crystal & case & theory & remark & mean nearest-neighbor distance of Ti [Å] & displacement of Ti from the lattice site [Å] & magnetic moment per dopant [μB] & mean nearest-neighbor distance of the replaced atom in the undoped host [Å] & mean linear lattice strain if the cell were freed [%] & linear lattice strain per dopant density [Å³] \\
\hline
heavily doped InP (F-43m) with 3.12% substitution of In by Ti ([Ti] = 6.1×10²⁰ cm⁻³) & ordered array of neutral impurities with -42m local symmetry, at the pure host's r2SCAN+rVV10 lattice parameters & r²SCAN & not checked against measurements; another form is close in energy, and other methods may prefer it & 2.456 & 0.00 & 1 & 2.549 & -0.117 & -1.91 \\